Computed values

r2SCAN+rVV10 run on a bilayer of α-In2Se3-type In2Te3 (fourfold side down) on α-In2Se3-type In2Te3 (fourfold side up) with its upper layer shifted 5/12 of the cell's long diagonal from AcBbA AbBcA stacking, sites lettered from the bottom, anions in capitals, AcBbA BcCaB is at 1/3 (remark: not checked against measurements; a layer's own planes slip at some shifts, so it may keep its form only by symmetry) finished: E − E(AcBbA BcCaB) = 11.22 meV per unit cell, interlayer spacing d (between the facing atomic planes) = 3.442 angstrom, electrostatic potential jump from the vacuum below to the vacuum above = -23.0 mV